Calculated properties

compound  symmetry  functional  result
AgCa2TeO6  #1  DFT (r2SCAN)  oxygen 2p occupation number per atom 5.1; barycentre of the filled part of the O 2p band referenced to the valence band edge Ev -2.55 eV
TiO(IO3)2  Cmc21  r²SCAN+rVV10  K/G 0.97; longitudinal sound velocity 4.56 km s⁻¹; transverse wave speed cT 3.00 km s⁻¹; mean sound speed 3.29 km s⁻¹; characteristic Debye temperature Θ 399 K; minimum lattice contribution to the thermal conductivity 0.98 W m⁻¹ K⁻¹